According to MACE-MPA-0 (machine-learned potential), monoclinic ZrO2 (001) (space group P21/c) (film 5.2 angstroms in thickness) has a specific surface energy of 0.92 J m⁻². Experimentally, ZrO2 (monoclinic, P21/c) has a mean surface energy of 2.9 J/m² (surface enthalpy, hydrated surface, averaged over facets, calorimetry on nanoparticles).
At the DFT (PBEsol) level, chalcopyrite AgGaS2 (110) (film 6.0 angstroms in thickness) shows a specific surface energy of 0.44 J m⁻².
According to rigid-ion Morse (force field), alpha-PbO2-type GeO2 (001) (film 4.8 angstroms in thickness) has a specific surface energy of 1.79 J m⁻².
According to DFT (PBE), tetragonal Hf2CN (110) (space group P4/mmm) (film 4.5 angstroms in thickness) (remark: doubtful: it includes the strain energy of another functional's geometry) has a specific surface energy of 1.87 J m⁻².